DFT results

1. F on Sb's site in free-standing monolayer antimonene (buckled honeycomb): rev-vdW-DF2 (remark: depends on the cell's size; the same atoms are lower as another defect; not checked against measurements) formation energy when neutral (from F2 gas and solid Sb) -1.89 eV, formation energy when neutral (with Sb from the monolayer itself and the rest from the elements) -1.69 eV
2. Cl on N's site beside a vacancy of N in free-standing monolayer h-BN: HSE (remark: not checked against measurements) formation energy when neutral (from Cl2 gas and N2 gas) 10.59 eV
3. Si on Mo's site beside a vacancy of S in free-standing monolayer 2H-MoS2: rev-vdW-DF2 (remark: not checked against measurements) formation energy when neutral (from diamond-structure Si, bcc Mo and α-S) 5.26 eV
4. magnesium atom replacing sulfur in a free-standing 2H-WS2 monolayer: HSE (remark: not checked against measurements) formation energy when neutral (from hcp Mg and α-S) 3.45 eV
5. single Ga atom adsorbed on a suspended 2H-WSe2 monolayer: HSE (remark: not checked against measurements) formation energy when neutral (from solid Ga) 2.04 eV
6. Os substituting for Pt in free-standing monolayer 1T-PtS2: r²SCAN+rVV10 (remark: a lower bound, as the guest's own compounds aren't counted; not checked against measurements) formation energy when neutral (Pt-rich, with Os from hcp Os) 1.46 eV, formation energy when neutral (S-rich, with Os from hcp Os) 0.36 eV
7. lanthanum atom replacing molybdenum in a free-standing 2H-MoTe2 monolayer: rev-vdW-DF2 (remark: a lower bound, as the guest's own compounds aren't counted; not checked against measurements) formation energy when neutral (Mo-rich, with La from double-hcp La) 0.18 eV, formation energy when neutral (Te-rich, with La from double-hcp La) -0.35 eV
8. single Fe atom adsorbed on a suspended 2H-MoSe2 monolayer: r²SCAN+rVV10 (remark: not checked against measurements) formation energy when neutral (from bcc Fe) 3.21 eV
9. monolayer puckered GeSe (free-standing) containing S_Se: HSE (remark: a lower bound, as the guest's own compounds aren't counted; not checked against measurements) formation energy when neutral (Ge-rich, with S from α-S) -0.42 eV, formation energy when neutral (Se-rich, with S from α-S) -0.06 eV
10. As on Se's site in free-standing monolayer GaSe: HSE (remark: a lower bound, as the guest's own compounds aren't counted; not checked against measurements) formation energy when neutral (Ga-rich, with As from solid As) 0.43 eV, formation energy when neutral (Se-rich, with As from solid As) 1.85 eV
11. Si adatom on free-standing monolayer phosphorene: r²SCAN+rVV10 (remark: not checked against measurements) formation energy when neutral (from diamond-structure Si) 1.92 eV
12. a vacancy of In beside an adatom of H in free-standing monolayer InSe: rev-vdW-DF2 (remark: a lower bound, as the guest's own compounds aren't counted; not checked against measurements) formation energy when neutral (In-rich, with H from H2 gas) 1.80 eV, formation energy when neutral (Se-rich, with H from H2 gas) 0.91 eV